crystal, space group, theory, excess of the least direct gap over the band gap by HSE06 with spin-orbit coupling [eV], narrowing of HSE06's band gap by spin-orbit coupling [eV]
ZnAg2GeS4, Pc, HSE06 with spin-orbit coupling, 0.00, 0.01
In7AsP6, R3, HSE06 with spin-orbit coupling, 0.00, 0.05
Pb3As2S8, R-3c, HSE06 with spin-orbit coupling, 0.19, 0.26
Pb2Li2TeSe2, R-3m, HSE06 with spin-orbit coupling, 0.00, 0.71
GaSi3Sb, Cc, HSE06 with spin-orbit coupling, 0.76, 0.06
ordered K0.5Na2.5As, Immm, HSE06 with spin-orbit coupling, 0.00, 0.04
alpha-MoTe2, -, HSE06 with spin-orbit coupling, 0.12, 0.04
CaSc2Se4, P2/m, HSE06 with spin-orbit coupling, 0.00, 0.12
ordered Hg0.8Cd0.2S, P3m1, HSE06 with spin-orbit coupling, 0.00, 0.03
MgNa2SbI, P4/nmm, HSE06 with spin-orbit coupling, 0.00, 0.18
In4SnSe4, I-4, HSE06 with spin-orbit coupling, 0.00, 0.14
BeSiP2, I-42d, HSE06 with spin-orbit coupling, 0.00, 0.02
Bi2Ca5O2, Imma, HSE06 with spin-orbit coupling, 0.00, 0.46
In4K5Br9, I4/mmm, HSE06 with spin-orbit coupling, 0.00, 0.04
BiTlS2, R-3m, HSE06 with spin-orbit coupling, 0.00, 0.58
Bi2MgTe4, C2/m, HSE06 with spin-orbit coupling, 0.04, 0.62
BiAgK2, Cmcm, HSE06 with spin-orbit coupling, 0.16, 0.25
SnCaTe2, R-3m, HSE06 with spin-orbit coupling, 0.00, 0.20
Sn2Mg2As3P, C2, HSE06 with spin-orbit coupling, 0.00, 0.06
PbO2, P-3m1, HSE06 with spin-orbit coupling, 0.22, -0.01
chalcopyrite CdSiAs2, -, HSE06 with spin-orbit coupling, 0.00, 0.05
ScSbSe3, R3m, HSE06 with spin-orbit coupling, 0.00, 0.26
BiRbTe2, R-3m, HSE06 with spin-orbit coupling, 0.11, 0.77
InCuTeS, Cc, HSE06 with spin-orbit coupling, 0.01, 0.12